{"compound": "Sn4FeMn", "space_group": "I422, tetragonal", "system": "Cr on the Mn site, 1-in-4 replacement", "method": "DFT (PBEsol)", "density of states within about 0.4 eV of the Fermi level [states/eV per atom]": 0.624, "spin polarisation near the Fermi level [%]": -27.96, "net spin moment of the cell [μB]": 13.59, "largest spin moment on one atom [μB]": 2.206}
{"compound": "SnAu2Mg", "space_group": "P4/mmm, tetragonal", "system": "neutral B in an interstitial position, periodic cell with 32 atoms", "method": "r2SCAN+rVV10+SOC", "density of states within about 0.4 eV of the Fermi level [states/eV per atom]": 0.308}